r2SCAN meta-GGA run on PdFeLa₂Ge₄ [Amm2, no. 38] finished: volume dependence of the magnetic moment, ∂ln m/∂ln V = 1.15, bulk modulus = 89.2 GPa
r2SCAN meta-GGA run on InIrHfMg [P4mm, no. 99] finished: volume dependence of the magnetic moment, ∂ln m/∂ln V = 14.9, bulk modulus = 84.2 GPa
r²SCAN+U run on CrTlP₂O₇ [P2₁/c, no. 14] finished: volume dependence of the magnetic moment, ∂ln m/∂ln V = 0.04, bulk modulus = 68.2 GPa
r2SCAN meta-GGA run on Ti₂SrAs₂O [P4/mmm, no. 123] finished: volume dependence of the magnetic moment, ∂ln m/∂ln V = 2.65, bulk modulus = 70.0 GPa
r2SCAN meta-GGA run on Mn₃NbTi₂ [P4/mmm, no. 123] finished: volume dependence of the magnetic moment, ∂ln m/∂ln V = 2.54, bulk modulus = 138 GPa
r2SCAN meta-GGA run on Bi2CuIrO6 [P21/c] finished: volume dependence of the magnetic moment, ∂ln m/∂ln V = 1.33, bulk modulus = 90.2 GPa
r2SCAN meta-GGA run on Fe3GaB [C2/m] finished: volume dependence of the magnetic moment, ∂ln m/∂ln V = 0.66, bulk modulus = 163 GPa
r2SCAN meta-GGA run on HfCr₂S₄ [C2/m, no. 12] finished: volume dependence of the magnetic moment, ∂ln m/∂ln V = 0.90, bulk modulus = 72.6 GPa
r2SCAN meta-GGA run on RuSrBaO₄ [I4mm, no. 107] finished: volume dependence of the magnetic moment, ∂ln m/∂ln V = 0.19, bulk modulus = 131 GPa
r2SCAN meta-GGA run on Co₅Fe₁₁ [P4/mmm, no. 123] finished: volume dependence of the magnetic moment, ∂ln m/∂ln V = 0.51, bulk modulus = 190 GPa
r2SCAN meta-GGA run on NdMn2Ge2 [I4/mmm] (remark: 4f moments left out) finished: volume dependence of the magnetic moment, ∂ln m/∂ln V = 0.60, bulk modulus = 82.3 GPa
r2SCAN meta-GGA run on Mg3CoPd2Sn3 [P-62m] finished: volume dependence of the magnetic moment, ∂ln m/∂ln V = 2.68, bulk modulus = 89.0 GPa